{"formula": "hydroxylated m-ZrO₂(-111) with 4.5 bridging OH/nm²", "case": "reaction [C4H9S]* + MoCl5 → Cl* + [C4H9S]MoCl4 at a full inhibitor layer of butanethiol (bound by BuSH + OH* → C4H9S* + H2O; 3.0 per nm²), 1.33 nm² of surface per supercell", "xc": "rev-vdW-DF2//r2SCAN+rVV10", "remark": "not checked against measurements; in the adsorbed product the ligand only bridges to the surface", "energy change of reaction from isolated reactants to adsorbed products [eV]": -1.91}
{"formula": "H-free a-SiO_xC_y with 9 at.% C (cell composition Si₄₂C₁₀O₆₄)", "case": "reaction Si-O + HCl → Si-Cl + H-O of one molecule with one Si-O bond, at one 1.68 Å bond selected for a low product energy, attacked Si coordinated by 3 O and 1 C, leaving O by 2 Si, Si–O–Si angle 125°", "xc": "r2SCAN on r2SCAN+rVV10 geometries", "remark": "the same calculation in r2SCAN+rVV10 missed its lab check on reaction energies; the glass is a bond-switching model", "E(product) − E(empty glass) − E(free molecule) [eV]": -0.79}